Simulation summary

According to DFT-LDA, yttrium-doped wurtzite Al$_{0.75}$Sc$_{0.25}$N (8.33% of cation sites) (stress-free, Al$_{32}$Sc$_{12}$Y$_4$N$_{48}$ SQS supercell, one configuration) (remark: the same calculation in r2SCAN+rVV10 missed its lab check) has a k$_t$^2 of 21.4 %.
According to HSE, Ru$_{\mathrm{i}}$ in monoclinic hafnium oxide (#14) (spin-polarized, total moment 2 μB at charge state +2 and 1 μB at charge state +1) (remark: the spin is unsure; such barriers missed their lab check, and real ones can be far lower) has a ΔE$_b$ for electron capture, q = +2 (classical, from potential energy curves along the configuration coordinate) of 1.45 eV and a Marcus barrier for electron capture in charge state +2 of 1.33 eV.
According to r2SCAN + harmonic transition-state theory, an O vacancy near the interface of SiO2 on the polar faces of GaN (3.0 Å into the amorphous SiO2 from interface 1, the Ga face, (0001), of GaN against SiO2, total charge 0, reaction: Si-Si + H2 → Si-H + H-Si) (remark: one path at one site in one model; may include a change elsewhere in the stack; only H's modes are counted; no tunnelling; not checked against measurements) has a factor by which the forward reaction is faster with hydrogen than with deuterium at 125 °C of 1.8, a factor by which the forward reaction is faster with hydrogen than with deuterium at 400 °C of 1.9, a factor by which the reverse reaction is faster with hydrogen than with deuterium at 125 °C of 2.6 and a factor by which the reverse reaction is faster with hydrogen than with deuterium at 400 °C of 1.9.
According to RPBE, a 4-atom Rh cluster on Pt(111) (unreacted with the surface) (remark: the same calculation in r2SCAN+rVV10 missed its lab check; its magnetic state differs between methods) has an energy of the heaped or upright form less the flat-lying form of 0.69 eV.
At the ωB97X-D3(BJ) level, the ligand-exchange pathway from AlF$_3$ + SiH$_2$I$_2$ to AlF$_2$I + SiH$_2$FI in the gas phase shows an entropy of reaction at 298 K and 1 bar of 17.1 J/(mol K) and a zero-point energy difference (products minus reactants) of 1.0 kJ mol⁻¹.
According to transition-state theory on rev-vdW-DF2//r2SCAN+rVV10, bis(ethylbenzene)molybdenum adsorbed on amorphous Si3N4 with 4.3 NH2 and 4.3 NH per nm² (1.16 nm² cell) (remark: not checked against measurements; a structure isn't fully relaxed; crowded by its periodic images; one patch of a glass that a learned potential made; the slab has a lower form) has an Arrhenius activation energy for molecular desorption (250 °C) of 0.78 eV, a log10 of the molecular desorption rate constant in s⁻¹ at 150 °C of 8.6, a log10 of the molecular desorption rate constant in s⁻¹ at 250 °C of 10.4, a log10 of the molecular desorption rate constant in s⁻¹ at 350 °C of 11.6 and a log10 of the molecular desorption rate constant in s⁻¹ at 450 °C of 12.4.
According to PBE0-D3(BJ)//ωB97X-D3(BJ), the polar dissociation of an isolated TeF$_4$ molecule to TeF$_3$⁺ and F⁻ by electron impact (remark: not checked against measurements) has a minimum energy thermochemically required for the reaction at 0 K of 9.53 eV.
At the RPBE//rev-vdW-DF2 level, IrI$_2$* → IrI* + I* on Al/Ir-terminated IrAl(110) (remark: this method puts whole depositions too far uphill) shows a reaction energy at infinite separation of the adsorbed species of 0.23 eV.
According to HSE06 ΔSCF on r2SCAN geometries, Ge$_{\mathrm{Si}}$ in quartz (silica) (#154) (charge 0, atom: O with 1 Si at 1.62 Å and 1 Ge at 1.73 Å, 1.7 Å from the defect) (remark: such values missed their lab check) has an O 1s core-level shift (CLS) referenced to the ideal bulk crystal of -0.15 eV.
According to r2SCAN+rVV10, the reaction Ti(NMe2)4 → C8H23N4Ti* + H* (by C-H scission; Ti(NMe2)4 = tetrakis(dimethylamido)titanium) at a full inhibitor layer of aniline (bound by aniline → C6H6N* + ½ H2; 1.9 per nm²) on bare Ru(0001) surface (surface cell area 1.57 nm²) has a Bader net atomic charge of the reacting Ru at the saddle point of 0.05 e, a Bader net atomic charge of the reacting C at the saddle point of 0.29 e and a Bader net atomic charge of the reacting H at the saddle point of -0.07 e.
According to DFT-LDA, h-BN-like GaN with 25% Sc substitution on the cation sublattice, layers constrained to be planar (lattice-matched in plane to wurtzite (0001), biaxially strained by -2%, one SQS supercell (Ga$_{36}$Sc$_{12}$N$_{48}$)) (remark: not checked against measurements) has a lattice parameter a of 3.174 Å and a c of 5.075 Å.
According to harmonic transition-state theory on optB88-vdW//rev-vdW-DF2, CHNH* → CNH* + H* on Co/Si-terminated CoSi$_2$(110) (remark: the same calculation in rev-vdW-DF2 missed its lab check on barriers) has a lg(k$_{fwd}$/s⁻¹) at 200 °C of -1.2, a lg(k$_{fwd}$/s⁻¹) at 300 °C of 1.3, a lg(k$_{fwd}$/s⁻¹) at 400 °C of 3.1 and a log10 of the backward rate constant in site⁻¹ s⁻¹ at 300 °C and unit coverages of 5.7.
At the r2SCAN+rVV10 level, the band of the Si-H stretch of SiH bonded to three Si (one mode per cell) at the reacting site after the step SiH2CH3* → SiH* + CH4(g) (at two bonded surface atoms (Si-SiH2CH3 and Si-H)) on H/Si(110) (H-capped everywhere but the reacting site) (1.3 nm² surface cell) (remark: the product may have lower forms) shows a mean bond distance of the stretching bonds of 1.492 Å and a longitudinal Cartesian force constant between the bonded atoms of 16.0 eV/Å².
According to harmonic transition-state theory on rev-vdW-DF2, the reaction HCHO* → HCO* + H* on Si-terminated NbSi2(10-12) (remark: this method missed its lab check on barriers; the surface itself rearranges) has a lg(k$_{fwd}$/s⁻¹) at 200 °C of 2.9, a lg(k$_{fwd}$/s⁻¹) at 300 °C of 4.7, a lg(k$_{fwd}$/s⁻¹) at 400 °C of 6.0, a log10 of the backward rate constant in site⁻¹ s⁻¹ at 300 °C and unit coverages of 5.8 and a log10 γ at 300 °C, γ = reaction probability per gas-surface collision of 0.0.
At the HSE06 on r2SCAN+rVV10 geometries level, 5L MoS$_2$ (AbA/CaC/AbA/CaC/AbA stacking) (site order: bottom to top, uppercase = anion) (remark: not checked against measurements) shows an average electrostatic potential at the atoms of layer 2 relative to those of layer 1 (layers numbered from the bottom) of 56.1 mV, an average electrostatic potential at the atoms of layer 3 relative to those of layer 2 (layers numbered from the bottom) of -49.6 mV, an average electrostatic potential at the atoms of layer 4 relative to those of layer 3 (layers numbered from the bottom) of 49.6 mV and an average electrostatic potential at the atoms of layer 5 relative to those of layer 4 (layers numbered from the bottom) of -56.1 mV.
At the ωB97X-D3(BJ) level, gaseous GeCl3(acac) (name: (acetylacetonato)trichlorogermane) shows a Cl-Ge-O bond angle (min.) of 85 °, a largest chlorine–germanium–oxygen bond angle of 175 ° and an oxygen–germanium–oxygen angle of 86 °.